Simulation summary

[hybrid DFT (HSE06)] Rb3GdBr6 (C2/c): computed energy band gap = 5.32 eV
[DFT (r2SCAN)] VBiCa2O6 (Cmc2_1, no. 36): density ρ = 4.93 g/cm³, decomposition energy ΔE_d (compound minus competing phases) = -41 meV/atom, cohesive energy E_c = 5.50 eV/atom
[hybrid DFT (HSE06)] Tm2CaSe4 (P2/m, no. 10) (remark: 4f levels left out): computed min. direct gap = 1.99 eV, computed fundamental gap including spin–orbit effects = 1.85 eV
[hybrid DFT (HSE06)] In3SeS3 (I-43m, no. 217): computed energy band gap = 0.00 eV